{"compound": "GaAl₂P₃", "space_group": "I4̄m2", "method": "PBE0@PBE", "computed bandgap [eV]": 2.89}